[PET-OMAD-S (machine-learned potential)] SnPbCSi (space group #6), 2 + 2 superlattice: formation energy = 0.87 eV/atom
[PBE] CsLaHf2O6 (space group #38) (remark: doubtful): formation energy = -3.15 eV/atom
[PBE] NaLiMgGeO4 (space group #12), 2 + 2 superlattice (remark: doubtful: it includes the strain energy of another functional's geometry): formation energy = -1.99 eV/atom
[r2SCAN+D3(BJ)] HfSSe (space group C2/m): formation energy = -1.73 eV/atom
[PBEsol] Al3Ga3P4As2 (space group #8), 2 + 2 superlattice: formation energy = -0.43 eV/atom
[SevenNet-0 (machine-learned potential)] ZrSnSi4C2Ge4 (space group #25), 1 + 1 superlattice: formation energy = 0.17 eV/atom
[PBEsol] NaAgCl2 (space group #59), 2 + 2 superlattice: formation energy = -1.13 eV/atom
[PET-MAD-S 1.6+D3(BJ) (machine-learned potential)] GeSSe (space group #156): formation energy = -0.26 eV/atom
[PBEsol] ZrTiSi2 (space group P21/m): formation energy = -0.91 eV/atom
[PBEsol] TaSiC2 (space group #186): formation energy = 0.12 eV/atom
[MACE-MPA-0 (machine-learned potential)] TaVNb2C2N2 (space group #6), 2 + 2 superlattice: formation energy = -0.59 eV/atom
[LDA] Cs2PdC2 (space group #164) (remark: doubtful: it includes the strain energy of another functional's geometry): formation energy = 0.07 eV/atom
[r2SCAN] Hf2SO (space group #187): formation energy = -1.98 eV/atom
[MACE-MPA-0 (machine-learned potential)] NaAgO (space group #129), 1 + 1 superlattice: formation energy = -0.69 eV/atom
[PET-OMAD-S (machine-learned potential)] CuGaSeS (space group #24), 1 + 1 superlattice: formation energy = -0.53 eV/atom
[PBE] Fe4NiPtB6 (space group #12), 2 + 2 superlattice: formation energy = -0.25 eV/atom
[PBE] VMoN2 (space group #164): formation energy = -0.77 eV/atom
[optB88-vdW] ordered SnS0.5Se0.5 (space group #123): formation energy = -0.54 eV/atom
[PBE] HfCrN2 (space group #164): formation energy = -0.87 eV/atom
[WC] CoNiPtCu3 (space group #156), 2 + 2 superlattice (remark: doubtful: it includes the strain energy of another functional's geometry): formation energy = 0.07 eV/atom
[PBEsol] wurtzite InN (space group P63mc): formation energy = -0.01 eV/atom [lab value: formation enthalpy -4.2 kcal/mol (298 K)]
[LDA] WSeTe, atomically thin sheet (remark: doubtful: it includes the strain energy of another functional's geometry): formation energy = -0.23 eV/atom
[PBE] Ir2Cu3Ni3 (space group P2/m), 3 + 3 superlattice: formation energy = 0.07 eV/atom
[PBE] aluminum arsenide (AlAs): formation energy = -0.49 eV/atom [lab value: formation enthalpy -116.32 kJ/mol (298.15 K)]